Simulation summary

* HgH2F4 [#70]: HSE06 hybrid DFT theoretical lowest direct bandgap 4.89 eV, bandgap calculated with spin–orbit coupling (SOC) 4.52 eV, theoretical spin-orbit-corrected direct band-gap energy 4.60 eV
* SnFrAs [#186]: HSE06 hybrid DFT theoretical lowest direct bandgap 0.58 eV, bandgap calculated with spin–orbit coupling (SOC) 0.36 eV, theoretical spin-orbit-corrected direct band-gap energy 0.44 eV